Calculated properties

- Zr3PdNiCuAl3 (P-6, hexagonal), neutral Zr interstitial, supercell of 27 atoms: DFT-r2SCAN largest host-atom relaxation distance 1.187 angstrom
- NaAlP2S6 (Fdd2, orthorhombic), neutral Li at an interstitial site, supercell of 40 atoms: DFT-r2SCAN largest host-atom relaxation distance 0.073 angstrom
- wurtzite cadmium(II) telluride, neutral Cu at an interstitial site, supercell of 36 atoms: DFT-r2SCAN largest host-atom relaxation distance 0.101 angstrom
- Ca4Bi6O13 (Amm2, orthorhombic), neutral Li at an interstitial site, supercell of 46 atoms: DFT-r2SCAN largest host-atom relaxation distance 0.409 angstrom
- Ti3W (Cmcm, orthorhombic), neutral W-on-Ti antisite defect (14-fold site), supercell of 32 atoms: DFT-r2SCAN largest host-atom relaxation distance 0.092 angstrom
- MnBi2Se4 (I41/amd, tetragonal), neutral H at an interstitial site, supercell of 28 atoms: DFT-PBEsol largest host-atom relaxation distance 0.189 angstrom
- SnSi8C (P1, triclinic), neutral Sn interstitial, supercell of 30 atoms: DFT-r2SCAN largest host-atom relaxation distance 1.198 angstrom
- AgAl (C2/m, monoclinic), neutral O at an interstitial site, supercell of 24 atoms: DFT-r2SCAN largest host-atom relaxation distance 0.179 angstrom